| Crystal | Space group | Case | Theory | Remark | Result |
|---|---|---|---|---|---|
| post-reaction complex of the gas-phase protolysis Ir(CH₂CHCH₂)(CO)₃ + HCl → IrCl(CO)₃ + CH₃CHCH₂ | - | spin-zero state | PBE0-D3(BJ)//ωB97X-D3(BJ) | not checked against measurements | 298 K enthalpy referenced to the isolated reactants -93.3 kJ/mol |
| gaseous GeH3 | - | name: germyl radical | PBE0-D3(BJ)//ωB97X-D3(BJ) | not checked against measurements | first vertical ionization energy 8.78 eV; AIE 8.01 eV; vertical electron affinity 0.97 eV; EA_adiab 1.58 eV; vertical photodetachment energy of the anion 2.07 eV |
| hydroxylated monoclinic HfO₂ (1̄11) facet with 2.3 terminal OH and 2.3 μ-OH groups per nm² | - | C atom (in C3H7Cl2Si; bonded to 2 H and 2 C) of reacted Si(nPr)Cl3 (split into C3H7Cl2Si (on Hf and O) and Cl (on Hf)), adsorption density 0.76 nm⁻² | PBEsol ΔSCF on r2SCAN+rVV10 geometries | its lab check passed, but had no case like this; other products may be lower | binding energy Eb of the carbon 1s level with respect to the vacuum level of the surface without adsorbates (calibrated to one measured line) 289.57 eV |
| HfSiO₄ (hafnium silicate) | I4₁/amd | Al substitutional on Si (AlSi), charge 0, spin 1/2, about Cs symmetry, nucleus: Si with 4 O at 1.62 to 1.63 Å, 3.29 Å from the atom with the most spin | r2SCAN on HSE06 geometries | a lower, rearranged state exists; the isotropic part lacks core polarization | isotropic hyperfine constant a(²⁹Si) 2.97 MHz; anisotropic ²⁹Si hyperfine constant b (A∥ = a + 2b) -0.27 MHz |
| Si(100)-(2×1), with one H on each dimer atom | - | O atom (in C2H4O2; bonded to C, and to Si of the surface) of reacted acetic acid (inserted into a surface Si-Si bond), coverage 0.85 per nm² | r2SCAN ΔSCF on r2SCAN+rVV10 geometries | other products may be lower | binding energy Eb of the oxygen 1s level with respect to the vacuum level of the surface without adsorbates (calibrated to one measured line) 536.41 eV |
| a free-standing (011) film of 3 cation layers cut from monoclinic (P21/c) ZrO2 | - | bare | HSE06 on r2SCAN+rVV10 geometries | this method missed its lab check; the k-mesh can miss a band edge | bulk-based ionization potential (IP) of the surface with higher E_vac 7.80 eV; IE from the bulk valence band edge (lower-E_vac face) 7.10 eV |
| 4H-silicon carbide | - | interstitial Mo atom (Moᵢ), neutral defect in the 4H polytype | GGA-PBEsol | from a small supercell, whose images affect the defect strongly | Mo-C bond length (3 nearest C atoms) 2.19 Å; Mo-Si bond length (3 nearest Si atoms) 2.20 Å; molybdenum–carbon separation for the 4th to 6th closest neighbouring carbon atoms 2.30 Å; molybdenum–silicon separation for the 4th to 6th closest neighbouring silicon atoms 2.47 Å |
| aqueous-phase reaction between SiF₂(SiH₃)₂ and H₂O₂ forming SiF₂(SiH₃)(OSiH₃) and H₂O | - | in pure water, 1 M undissociated molecules, continuum solvation only | r2SCAN-D4/SMD//B3LYP-D4 | checked against only a few measurements | free energy of reaction ΔGr (T = 25 °C) -539.0 kJ/mol |
| amorphous SiO₂ with 4.1 OH groups/nm² | - | Cl atom (bonded to Nb; Cl-Nb 2.33 Å; one of 4 alike) of intact adsorbed NbCl5, adsorption density 0.69 nm⁻² | PBEsol ΔSCF on r2SCAN+rVV10 geometries | its lab check passed, but had no case like this; one small patch, and a learned potential made the glass; the surface is metastable, as it has a lower form | binding energy Eb of the chlorine 2p3/2 level with respect to the vacuum level of the surface without adsorbates (calibrated to one measured line) 204.46 eV |
| gas-phase dissociative ionization e⁻ + BH3(py) → BH3 + pyridine⁺ + 2 e⁻ | - | py: pyridine | ωB97M-V//ωB97X-D3(BJ) | not checked against measurements | thermochemical reaction threshold ΔE(0 K) 10.46 eV |
| gas-phase reaction MoOF4 + Si(OH)(OSiH3)3 → Mo(OSi(OSiH3)3)(OH)F4 | - | second reactant: a molecular model of a lone silanol; surface modeled: silica | PW6B95-D3(BJ)//ωB97X-D3(BJ) | not checked against measurements | enthalpy of reaction at 298 K 2.0 kJ/mol |
| reaction Ru(chd)* + O* → Ru(cyclo[CH2CHCHCHCHCH])* + OH* on Ru(10-11) | - | chd: 1,3-cyclohexadiene | RPBE//rev-vdW-DF2 | - | Ea relative to separately adsorbed reactants 1.01 eV |
| metal–insulator–metal stack (P42/nmc HfO₂ (100) film, TiN (111) electrodes with Ti termination, short-circuited) | - | 8 cation planes thick, clamped to the polar phase's lattice, pseudocubic indices, fourfold axis in the plane along the polar phase's long axis, rock-salt TiN strained to fit the film, abrupt single-domain model, planes counted from an interface, mean of both sides | r2SCAN+rVV10 | not checked against measurements | plane-resolved DOS at E = EF in cation plane no. 1 0.27 per eV per cation; plane-resolved DOS at E = EF in cation plane no. 2 0.032 per eV per cation; plane-resolved DOS at E = EF in cation plane no. 3 0.0025 per eV per cation; plane-resolved DOS at E = EF in cation plane no. 4 0.00038 per eV per cation |
| one N atom replacing one O atom in amorphous In-Ga-Zn oxide (In:Ga:Zn atomic ratio 3:2:1) | - | at an O site originally bonded to Ga at 1.88 Å, Zn at 2.15 Å, In at 2.17 Å, Ga at 2.25 Å | HSE06 (relaxed in HSE06) | a learned potential made the glass; not checked against measurements, and a related check on crystals missed; the RPA puts such levels lower in energy; one site in one model | transition level ε(+/-) measured down from the CBM 1.22 eV |
| amorphous Si3N4 | - | reaction Si-N + H2S → Si-SH + H-N of one molecule with one Si-N bond, at one 1.65 Å bond picked as typical, with the attacked Si bonded to 4 N, and the leaving N to 2 Si at an angle of 129° to the bond | r2SCAN+rVV10 | this method missed its lab check on reaction energies; a learned potential made the glass; other bonds change too; the attacked bond doesn't fully break | product-state energy with the free molecule plus empty glass as the zero of energy (negative = more stable) 2.38 eV |
| the reaction cyclo[CCCHCHCH]* → CHCHCHCC* on Mo(111) | - | - | rev-vdW-DF2 | - | carbon–carbon distance in the transition structure (bond being broken) 1.89 Å; magnitude of the imaginary frequency at the transition state in the rigid-slab approximation 381 1/cm; net charge on the adsorbate at the saddle point (Bader partitioning) -1.80 e; change in forward activation energy on including zero-point energy -0.09 eV |